Calculated properties

Task: estimate the PBEsol on r2SCAN+rVV10 geometries result for a shorted capacitor of tetragonal (P42/nmc) Hf0.5Zr0.5O2 (100) between O-ended RuO2(100) electrodes (8 cation planes thick, ordered alloy, clamped to the polar phase's lattice, pseudocubic indices, fourfold axis in the plane along the polar phase's long axis, rutile RuO2 strained to fit the film, abrupt single-domain model) (remark: not checked against measurements; an electrode reconstructed; an energy is sensitive to spin; the reference film became distorted at an interface).
Answer: energy relative to the same capacitor with a polar film -8 meV per formula unit and part of the energy relative to the polar capacitor that comes from the two interfaces and the field -0.66 J/m²